First-principles data

Crystal & Symmetry & Case & Method & Remark & Energy of substitution [eV] \\
\hline
Mg2Au3Ag3 & Immm & Hg substituting for Au (14-fold site), 1 in 12 & PET-OMat-S (machine-learned potential) & - & 0.6 \\
triclinic C3Si4Sn3 & P1 & boron-on-carbon substitution (site 3 of 3), sublattice concentration 1/9 & hybrid DFT (HSE06) & doubtful: it includes the strain energy of another functional's geometry & -0.9 \\
monoclinic HfSe8Ta2Zr & Cm & vanadium-on-tantalum substitution (site 2 of 2), sublattice concentration 1/4 & hybrid DFT (HSE06) & doubtful: it includes the strain energy of another functional's geometry & -0.8 \\
B2 RuV & Pm-3m & lead-on-vanadium substitution, sublattice concentration 1/16 & r2SCAN+SOC & doubtful: it includes the strain energy of another functional's geometry & 1.9 \\
monoclinic AlCsTe2 & C2 & iodine-on-tellurium substitution (4-fold site), sublattice concentration 1/16 & PBEsol+D3 & doubtful: it includes the strain energy of another functional's geometry & 0.2 \\
monoclinic AlInN4ScY & Cm & carbon-on-nitrogen substitution (next to 2 Al, 1 In, 1 Sc and 2 Y), sublattice concentration 1/16 & DFT (r2SCAN) & - & 3.7 \\
Heusler AlCo2Ta & - & chromium-on-aluminum substitution, sublattice concentration 1/8 & DFT (PBEsol) & - & 1.8 \\
trirutile O6Ta2V & - & tin-on-vanadium substitution, sublattice concentration 1/4 & hybrid DFT (HSE06) & not the ground state; doubtful: it includes the strain energy of another functional's geometry & 4.9 \\